DFT results

| Formula | System | Functional | Remark | Average metal–oxygen bond distance for surface O bonded to 3 cations [Å] | Mean net Bader charge of surface O coordinated to 3 metal atoms [e] | Mean bond length of peroxide O bound to 1 cation (at the surface) [Å] | Mean Bader charge of peroxide O bound to 1 cation (at the surface) [e] | Mean bond distance of surface peroxide O with cation coordination number 2 [Å] | Mean Bader charge, peroxide O with CN = 2 (cations), surface [e] |
|---|---|---|---|---|---|---|---|---|---|
| polar o-phase (Pca21) Hf0.5Zr0.5O2 (110) film with 8 layers of metal ions and vacuum on both sides | peroxo species formed by adding 1 O to each surface of a 37 Å² cell, c-axis polarization, Hf and Zr occupying alternate cation planes | r²SCAN+rVV10 | not checked against measurements | 2.10 | -1.30 | 2.07 | -0.62 | 2.26 | -0.73 |